When Ba₄RhS in C2/m, no. 12 is calculated with r²SCAN+rVV10, the nearest neighbours (Ba–Rh) is 2.98 Å and the nearest neighbours (Ba–S) is 3.13 Å.
When CsNaSiH₆ in P312, no. 149 is calculated with r2SCAN, the distance to the next valence band is 0.11 eV.
When Zr₄IrN₂ in Cmcm, no. 63 is calculated with r2SCAN, the permittivity at 633 nm (ε1) is -2.1 and the permittivity at 633 nm (ε2) is 16.
When TmRu3B2 in P6/mmm is calculated with r2SCAN, the field gradient Vzz (Ru) is -6.89 ×10²¹ V/m², the field gradient's asymmetry (Ru) is 0.74, the quadrupole coupling size (Ru) is 76.7 MHz, the highest NQR line (Ru) is 21.2 MHz, the field gradient Vzz (B) is -0.18 ×10²¹ V/m² and the field gradient's asymmetry (B) is 0.00.
When Rb₃Y₃TiSe₈ in R3̄m, no. 166 is calculated with r²SCAN+rVV10, the nearest neighbours (Ti–Se) is 2.63 Å, the nearest neighbours (Y–Se) is 2.84 Å and the nearest neighbours (Rb–Se) is 3.38 Å.
When Y₂CrPt₄Ge₃ in P4̄m2, no. 115 is calculated with r2SCAN, the electrons per atom (filled shells, Ge 4s) is 1.4, the band centre from the Fermi level (filled shells, Ge 4s) is -9.62 eV, the electrons per atom (filled shells, Ge 4p) is 3.0 and the band centre from the Fermi level (filled shells, Ge 4p) is -4.09 eV.
We ran r2SCAN on LaNi₄Pt in Cmmm, no. 65 and found that its resistivity times mean free path along worst axis is 14.6 ×10⁻¹⁶ Ω m² and its spin polarisation of current is 5 %.
We ran r2SCAN on LiLu₂OsO₆ in P2₁/c, no. 14 and found that its mean spins with what they induce (Os) is 3 μB.